First-principles data

At the harmonic transition-state theory on r2SCAN+rVV10//rev-vdW-DF2 level, the reaction SiH4* + F* → SiH3* + HF* on Si-terminated ZrSi2(021) (axes c < a < b) (remark: the same calculation in rev-vdW-DF2 missed its lab check on barriers; only an estimate, as no saddle converged) shows a log10 of the forward rate constant in s⁻¹ (200 °C, per site at unit coverages) of 1.9, a log10 of the forward rate constant in s⁻¹ (300 °C, per site at unit coverages) of 3.7, a log10 of the forward rate constant in s⁻¹ (400 °C, per site at unit coverages) of 5.0 and a log10 of the backward rate constant in s⁻¹ (300 °C, per site at unit coverages) of 6.2.
According to harmonic transition-state theory on optB88-vdW//rev-vdW-DF2, Ir(cod)(Cp)* → Ir(cyclo[CCHCHCHCH])(cod)* + H* on Ir(211) (cod: 1,5-cyclooctadiene) (remark: the same calculation in rev-vdW-DF2 missed its lab check on barriers; an adsorbate's ring lies on the surface, and has nearly left its metal; the barrier may be far too high, as the path may not begin at the reactant's lowest pose; DFT didn't follow the whole path) has a log10 of the forward rate constant in s⁻¹ (200 °C) of 0.2, a log10 of the forward rate constant in s⁻¹ (300 °C) of 2.3, a log10 of the forward rate constant in s⁻¹ (400 °C) of 3.8 and a log10 of the backward rate constant in s⁻¹ (300 °C, per site at unit coverages) of -10.7.
At the harmonic transition-state theory on rev-vdW-DF2 level, Al(C2H5)Cl2(ads) → AlCl2(ads) + C2H5(ads) on Al-terminated ZrAl3-type ZrAl3(110) (remark: this method missed its lab check on barriers; no saddle was found on the path) shows a log10 of the forward rate constant in s⁻¹ (200 °C) of 9.4, a log10 of the forward rate constant in s⁻¹ (300 °C) of 10.1, a log10 of the forward rate constant in s⁻¹ (400 °C) of 10.6, a log10 of the backward rate constant in s⁻¹ (300 °C, per site at unit coverages) of 11.9 and a log10 of the reaction probability per collision from the gas (300 °C) of 0.0.
At the harmonic transition-state theory on optB88-vdW//rev-vdW-DF2 level, the dissociation of adsorbed ZnI into adsorbed Zn and I on Mo(110) (remark: the same calculation in rev-vdW-DF2 missed its lab check on barriers; a bond is so stretched that an adsorbate may be little more than its pieces) shows a log10 of the forward rate constant in s⁻¹ (200 °C) of 12.2, a log10 of the forward rate constant in s⁻¹ (300 °C) of 12.2 and a log10 of the forward rate constant in s⁻¹ (400 °C) of 12.2.
According to harmonic transition-state theory on r2SCAN+rVV10//rev-vdW-DF2, the reaction Al(C2H5)* + H* → Al* + C2H6* on Al/Cu-terminated η2-CuAl(001) (axes b < c < a) (remark: the same calculation in rev-vdW-DF2 missed its lab check on barriers; a lower minimum lies just before the saddle) has a log10 of the forward rate constant in s⁻¹ (200 °C, per site at unit coverages) of 0.6, a log10 of the forward rate constant in s⁻¹ (300 °C, per site at unit coverages) of 2.7 and a log10 of the forward rate constant in s⁻¹ (400 °C, per site at unit coverages) of 4.2.
At the harmonic transition-state theory on r2SCAN+rVV10//rev-vdW-DF2 level, the reaction Ru(Me-amd)2(CO)2* → Ru(CH3NC(CH3)NCH2)(Me-amd)(CO)2* + H* on Al-terminated RuAl(100) precovered with 13.6 H per nm² (1.61 nm² cell, Me-amd: N,N'-dimethylacetamidinate) (remark: the same calculation in rev-vdW-DF2 missed its lab check on clean surfaces' barriers; may be too fast, as any rise to the separated fragments isn't counted) shows a log10 of the forward rate constant in s⁻¹ (200 °C) of 2.5, a log10 of the forward rate constant in s⁻¹ (300 °C) of 4.0, a log10 of the forward rate constant in s⁻¹ (400 °C) of 5.1 and a log10 of the reaction probability per collision from the gas (300 °C, if the layer doesn't block it) of 0.0.
At the harmonic transition-state theory on r2SCAN+rVV10//rev-vdW-DF2 level, the reaction SiH$_2$Cl$_2$* → SiH$_2$Cl* + Cl* on Si-terminated MnP-type RhSi(011) (axes b < a < c) precovered with 10.1 F per nm² (periodic surface cell of 1.58 square nanometres) (remark: the same calculation in rev-vdW-DF2 missed its lab check on clean surfaces' barriers; the surface itself rearranges; the layer rearranges into a lower form than its reference; the layer has a lower arrangement that the search missed; counts from the reactant's rearranged layer; the top may be too high, as its layer is in a higher form than the reactant's; may include a further rebuilding of the surface; only an estimate, as no saddle converged) shows a log10 of the forward rate constant in s⁻¹ (200 °C) of 10.2, a log10 of the forward rate constant in s⁻¹ (300 °C) of 10.5 and a log10 of the forward rate constant in s⁻¹ (400 °C) of 10.8.
According to harmonic transition-state theory on r2SCAN+rVV10//rev-vdW-DF2, the reaction Ru(CH3)Cp(CO)2* → Ru(CH2)Cp(CO)2* + H* on Ru(0001) precovered with 7.5 CO per nm² (periodic surface cell of 1.59 square nanometres) (remark: the same calculation in rev-vdW-DF2 missed its lab check on clean surfaces' barriers; may be too fast, as any rise to the separated fragments isn't counted) has a log10 of the forward rate constant in s⁻¹ (200 °C) of 9.8, a log10 of the forward rate constant in s⁻¹ (300 °C) of 10.3, a log10 of the forward rate constant in s⁻¹ (400 °C) of 10.6 and a log10 of the reaction probability per collision from the gas (300 °C, if the layer doesn't block it) of 0.0.
At the harmonic transition-state theory on optB88-vdW//rev-vdW-DF2 level, the decomposition of NH$_3$* into NH$_2$* and H* over Rh(111) with MeCp preadsorbed at 1.9 × 10¹⁴ cm⁻² (periodic surface cell of 1.57 square nanometres) (remark: the same calculation in rev-vdW-DF2 missed its lab check on clean surfaces' barriers) shows a log10 of the forward rate constant in s⁻¹ (200 °C) of 1.4, a log10 of the forward rate constant in s⁻¹ (300 °C) of 3.4, a log10 of the forward rate constant in s⁻¹ (400 °C) of 4.9, a log10 of the backward rate constant in s⁻¹ (300 °C, per site at unit coverages) of 4.2 and a log10 of the reaction probability per collision from the gas (300 °C, if the layer doesn't block it) of -5.0.
At the harmonic transition-state theory on RPBE//rev-vdW-DF2 level, the reaction Hf(CH3O)(MeCp)2(CH3)* → Hf(CH3O)(MeCp)2* + CH3* on Si-terminated HfSi(210) (axes b < c < a) (remark: the reactant is unbound in this method, so this means little) shows a log10 of the forward rate constant in s⁻¹ (200 °C) of 5.8, a log10 of the forward rate constant in s⁻¹ (300 °C) of 7.1 and a log10 of the forward rate constant in s⁻¹ (400 °C) of 8.0.
According to harmonic transition-state theory on RPBE//rev-vdW-DF2, the reaction Ni(Me-amd)2* → Ni(Me-amd)* + Me-amd* on Ni(111) (Me-amd: N,N'-dimethylacetamidinate) (remark: the barrier may be too low, as DFT didn't follow the whole path; the reactant is unbound in this method, so this means little) has a log10 of the forward rate constant in s⁻¹ (200 °C) of 12.1, a log10 of the forward rate constant in s⁻¹ (300 °C) of 12.7 and a log10 of the forward rate constant in s⁻¹ (400 °C) of 13.1.
At the harmonic transition-state theory on rev-vdW-DF2 level, the elementary step SiCl$_4$* → SiCl$_3$* + Cl* on the Ni/Si-terminated NiSi(111) surface precovered by 1.9 Me-amd nm⁻² (1.54 nm² cell, Me-amd: N,N'-dimethylacetamidinate) (remark: this method missed its lab check on clean surfaces' barriers; the search may have missed a lower arrangement of the layer; the saddle is mainly another motion than the bond's breaking; may be too fast, as any rise to the separated fragments isn't counted) shows a log10 of the forward rate constant in s⁻¹ (200 °C) of 6.1, a log10 of the forward rate constant in s⁻¹ (300 °C) of 7.2, a log10 of the forward rate constant in s⁻¹ (400 °C) of 8.0 and a log10 of the reaction probability per collision from the gas (300 °C, if the layer doesn't block it) of -4.3.
At the harmonic transition-state theory on RPBE//rev-vdW-DF2 level, the reaction NbF$_5$* → NbF$_4$* + F* on Si-terminated NbSi$_2$(10$\bar{1}$2) precovered with 6.5 CH$_3$ per nm² (periodic surface cell of 1.53 square nanometres) (remark: the surface itself rearranges; an adsorbed state may be short-lived; the layer rearranges into a higher form than its reference, and a lower one may exist; may include a further rebuilding of the surface; only an estimate, as no saddle converged; may be too fast, as any rise to the separated fragments isn't counted; the reactant is unbound in this method, so this means little) shows a log10 of the forward rate constant in s⁻¹ (200 °C) of -15.2, a log10 of the forward rate constant in s⁻¹ (300 °C) of -10.9 and a log10 of the forward rate constant in s⁻¹ (400 °C) of -7.8.
According to harmonic transition-state theory on rev-vdW-DF2, the reaction Cu(Me-amd)* → Cu(CH3NC(CH2)NCH3)* + H* on Al/Cu-terminated θ-CuAl2(101) (Me-amd: N,N'-dimethylacetamidinate) (remark: this method missed its lab check on barriers) has a log10 of the forward rate constant in s⁻¹ (200 °C) of -1.8, a log10 of the forward rate constant in s⁻¹ (300 °C) of 0.5, a log10 of the forward rate constant in s⁻¹ (400 °C) of 2.1, a log10 of the backward rate constant in s⁻¹ (300 °C, per site at unit coverages) of 6.8 and a log10 of the reaction probability per collision from the gas (300 °C) of 0.0.
At the harmonic transition-state theory on r2SCAN+rVV10//rev-vdW-DF2 level, the reaction Ti(N(CH3)2)2(NH3)Cl2* → Ti(N(CH3)2)2(NH3)Cl* + Cl* on N/Ti-terminated TiN(100) (remark: the same calculation in rev-vdW-DF2 missed its lab check on barriers) shows a log10 of the forward rate constant in s⁻¹ (200 °C) of 2.0, a log10 of the forward rate constant in s⁻¹ (300 °C) of 3.8 and a log10 of the forward rate constant in s⁻¹ (400 °C) of 5.0.
At the harmonic transition-state theory on RPBE//rev-vdW-DF2 level, the reaction CH3C* → CH2C* + H* on Al-terminated NiAl(100) shows a log10 of the forward rate constant in s⁻¹ (200 °C) of -2.1, a log10 of the forward rate constant in s⁻¹ (300 °C) of 0.4, a log10 of the forward rate constant in s⁻¹ (400 °C) of 2.2 and a log10 of the backward rate constant in s⁻¹ (300 °C, per site at unit coverages) of 2.8.
At the harmonic transition-state theory on r2SCAN+rVV10//rev-vdW-DF2 level, the splitting of surface-bound SiH$_2$I$_2$ into adsorbed SiHI$_2$ and one hydrogen adatom on the silicon-terminated (10$\bar{1}$2) face of TaSi$_2$ precovered with 6.5 iodine atoms per square nanometer (periodic surface cell of 1.53 square nanometres) (remark: the same calculation in rev-vdW-DF2 missed its lab check on clean surfaces' barriers; the surface itself rearranges; an adsorbed state may be short-lived; it may split as it lands; the barrier may be far too high, as the path may not begin at the reactant's lowest pose; the search may have missed a lower arrangement of the layer; a lower path, on which other bonds change too, may exist) shows a log10 of the forward rate constant in s⁻¹ (200 °C) of -13.4, a log10 of the forward rate constant in s⁻¹ (300 °C) of -8.9 and a log10 of the forward rate constant in s⁻¹ (400 °C) of -5.7.
At the harmonic transition-state theory on RPBE//rev-vdW-DF2 level, the reaction Ti(N(CH3)2)2Cl2* → Ti(CH3NCH2)(N(CH3)2)Cl2* + H* on Al-terminated Al3Ti(110) precovered with 2.9 CH3CH(CH2)CH3 per nm² (periodic surface cell of 1.4 square nanometres) (remark: the layer rearranges into a higher form than its reference, and a lower one may exist; the search may have missed a lower arrangement of the layer; may be too fast, as any rise to the separated fragments isn't counted; the reactant is unbound in this method, so this means little) shows a log10 of the forward rate constant in s⁻¹ (200 °C) of 0.1, a log10 of the forward rate constant in s⁻¹ (300 °C) of 2.4 and a log10 of the forward rate constant in s⁻¹ (400 °C) of 4.0.
According to harmonic transition-state theory on rev-vdW-DF2, the dissociation step AlH(CH$_3$)$_2$(ad) → AlH(CH$_3$)(ad) + CH$_3$(ad) on Al/Ir-terminated IrAl(110) precovered with 15.6 × 10¹⁴ Ir atoms/cm² (periodic surface cell of 1.02 square nanometres) (remark: this method missed its lab check on clean surfaces' barriers; a bond is so stretched that an adsorbate may be little more than its pieces; a pose with a barely broken bond is lower; an adsorbed state may be short-lived; it may split as it lands; further bonds break past the saddle) has a log10 of the forward rate constant in s⁻¹ (200 °C) of 9.4, a log10 of the forward rate constant in s⁻¹ (300 °C) of 10.0 and a log10 of the forward rate constant in s⁻¹ (400 °C) of 10.4.
According to harmonic transition-state theory on RPBE//rev-vdW-DF2, the reaction Si2H6* → 2 SiH3* on Si-terminated CoSi2(111) precovered with 3.4 (EtCp) per nm² (1.49 nm² cell) (remark: the layer has a lower arrangement that the search missed; DFT didn't follow the whole path; the reactant is unbound in this method, so this means little) has a log10 of the forward rate constant in s⁻¹ (200 °C) of -23.4, a log10 of the forward rate constant in s⁻¹ (300 °C) of -17.5 and a log10 of the forward rate constant in s⁻¹ (400 °C) of -13.4.
At the harmonic transition-state theory on optB88-vdW//rev-vdW-DF2 level, the reaction Co(CH3CH(CH2)CH3)(tmeda)Cl* → Co(CH3C(CH2)CH3)(tmeda)Cl* + H* on Al/Co-terminated CoAl(110) (tmeda: tetramethylethylenediamine) (remark: the same calculation in rev-vdW-DF2 missed its lab check on barriers; a bond is so stretched that an adsorbate may be little more than its pieces; the barrier may be far too high, as the path may not begin at the reactant's lowest pose) shows a log10 of the forward rate constant in s⁻¹ (200 °C) of 4.6, a log10 of the forward rate constant in s⁻¹ (300 °C) of 6.1, a log10 of the forward rate constant in s⁻¹ (400 °C) of 7.2 and a log10 of the backward rate constant in s⁻¹ (300 °C, per site at unit coverages) of 5.5.
According to harmonic transition-state theory on r2SCAN+rVV10//rev-vdW-DF2, the reaction Ti(N(CH3)2)2Cl2* → Ti(N(CH3)2)2Cl* + Cl* on Si-terminated C54-TiSi2(111) precovered with 7.3 CH3 per nm² (1.36 nm² cell) (remark: the same calculation in rev-vdW-DF2 missed its lab check on clean surfaces' barriers; the surface itself rearranges; the layer rearranges into a lower form than its reference; an adsorbed state may be short-lived; the layer has a lower arrangement that the search missed; counts from the reactant's rearranged layer; the top may be too high, as its layer is in a higher form than the reactant's; may include a further rebuilding of the surface; may be too fast, as any rise to the separated fragments isn't counted) has a log10 of the forward rate constant in s⁻¹ (200 °C) of -7.0, a log10 of the forward rate constant in s⁻¹ (300 °C) of -3.9 and a log10 of the forward rate constant in s⁻¹ (400 °C) of -1.7.
According to harmonic transition-state theory on rev-vdW-DF2, the breakup of surface-bound CH$_3$CHCH$_2$ into an adsorbed CH$_3$CHCH fragment and one hydrogen adatom on the scandium/silicon-terminated (010) face of ScSi (c the shortest axis, b the longest) (remark: this method missed its lab check on barriers) has a log10 of the forward rate constant in s⁻¹ (200 °C) of 6.2, a log10 of the forward rate constant in s⁻¹ (300 °C) of 7.5, a log10 of the forward rate constant in s⁻¹ (400 °C) of 8.5, a log10 of the backward rate constant in s⁻¹ (300 °C, per site at unit coverages) of 5.9 and a log10 of the reaction probability per collision from the gas (300 °C) of -2.5.
According to harmonic transition-state theory on optB88-vdW//rev-vdW-DF2, the reaction iPr-amd* → CH3CH(CH3)NCCH3* + CH3CH(CH3)N* on Al-terminated Ni2Al3(10-11) (iPr-amd: N,N'-diisopropylacetamidinate) (remark: the same calculation in rev-vdW-DF2 missed its lab check on barriers) has a log10 of the forward rate constant in s⁻¹ (200 °C) of 8.2, a log10 of the forward rate constant in s⁻¹ (300 °C) of 8.9, a log10 of the forward rate constant in s⁻¹ (400 °C) of 9.4 and a log10 of the backward rate constant in s⁻¹ (300 °C, per site at unit coverages) of 0.3.